Sn on Ta's site in amorphous Ta4N, mean over sites | DFT (r2SCAN) (remark: not checked against measurements; a learned potential made the glass) | formation energy of the substitutional atom, bulk Sn and Ta references: 1.35 eV
substitutional Rh (Ru site, 2.2 Å deep) in Ru/Si-terminated RuSi(110) (CsCl prototype) | r²SCAN+rVV10 on rescaled rev-vdW-DF2 geometries (remark: the same calculation in rev-vdW-DF2 missed its lab check on pure metals) | reaction energy ΔE for host + Rh(s) → Rh-substituted host + Ru(s): -0.18 eV | impurity segregation energy, E(this site) − E(same site type 4.2 Å deep): -0.19 eV
Ir in place of one Si atom 1.9 Å below the Si-terminated TaSi2(10-12) surface | BEEF-vdW on rescaled rev-vdW-DF2 geometries (remark: the same calculation in rev-vdW-DF2 missed its lab check on pure metals) | reaction energy ΔE for host + Ir(s) → Ir-substituted host + Si(s): 0.72 eV | impurity segregation energy, E(this site) − E(same site type 4.2 Å deep): -0.54 eV
Si-for-Ru substitution in amorphous Ru<sub>46</sub>W<sub>28</sub>N<sub>26</sub>, mean of the per-site values | DFT (r2SCAN) (remark: not checked against measurements; a learned potential made the glass; only 2 sites gave a value) | formation energy of the substitutional atom, bulk Si and Ru references: -0.95 eV
substitutional Ni at the Ti site 0.8 Å below the Si/Ti-terminated TiSi(210) surface, b < c < a setting | r²SCAN+rVV10 on rescaled rev-vdW-DF2 geometries (remark: the same calculation in rev-vdW-DF2 missed its lab check on pure metals) | formation energy of substitutional Ni with respect to elemental solid Ti and ferromagnetic bulk Ni: 1.69 eV | impurity segregation energy, E(this site) − E(same site type 5.1 Å deep): -0.73 eV
Zr_Si in IrSi(011) (Si-terminated, top-plane site), lattice constants ordered b < a < c | RPBE on rescaled rev-vdW-DF2 geometries (remark: the same calculation in rev-vdW-DF2 missed its lab check on pure metals) | reaction energy ΔE for host + Zr(s) → Zr-substituted host + Si(s): -0.07 eV
Pt-for-Ni substitution in amorphous Ni<sub>55</sub>W<sub>45</sub>, mean of the per-site values | RPBE on r²SCAN geometries (remark: not checked against measurements; a learned potential made the glass) | formation energy of the substitutional atom, bulk Pt and Ni references: -0.16 eV
Mg substituting for one Ni atom at a depth of 1.4 Å in Al-terminated NiAl(100) | r²SCAN+rVV10 on rescaled rev-vdW-DF2 geometries (remark: the same calculation in rev-vdW-DF2 missed its lab check on pure metals; the clean slab may be magnetic) | Mg-on-Ni substitutional formation energy E<sub>form</sub> with chemical potentials from the elemental solids (Ni ferromagnetic): 2.11 eV
one Zr atom replacing an N atom in the topmost plane of the TiN(100) surface, relaxed Zr position: off-site | RPBE on rescaled rev-vdW-DF2 geometries (remark: the same calculation in rev-vdW-DF2 missed its lab check on pure metals; metastable, as the impurity lies lower away from the site) | E<sub>sub</sub>(Zr_N), references solid Zr and gaseous NH<sub>3</sub> − 3/2 H<sub>2</sub>: 4.38 eV | impurity segregation energy, E(this site) − E(same site type 4.3 Å deep): -5.80 eV
In_Mo in MoSi<sub>2</sub>(10-11) (hexagonal, Si termination, site depth 1.2 Å), relaxed In position: off-site | r²SCAN+rVV10 on rescaled rev-vdW-DF2 geometries (remark: the same calculation in rev-vdW-DF2 missed its lab check on pure metals) | substitution energy of In for Mo (In referenced to gas-phase InH<sub>3</sub> minus 3/2 H<sub>2</sub>, Mo to solid Mo): -0.52 eV | impurity segregation energy, E(this site) − E(same site type 4.6 Å deep): -3.30 eV
substitutional As on the Ta site 0.9 Å below the N-terminated ε-TaN(10-11) surface, relaxed As position: off-site | rev-vdW-DF2 (remark: this method missed its lab check on pure metals; metastable, as a structure with a displaced host atom lies lower) | substitution energy of As for Ta (As referenced to gas-phase AsH<sub>3</sub> minus 3/2 H<sub>2</sub>, Ta to solid Ta): 1.62 eV | impurity segregation energy, E(this site) − E(same site type 3.3 Å deep): -1.90 eV
Pt-for-W substitution in amorphous WSi<sub>2</sub>, mean of the per-site values | DFT (r2SCAN) (remark: not checked against measurements; a learned potential made the glass) | formation energy of the substitutional atom, bulk Pt and W references: -0.40 eV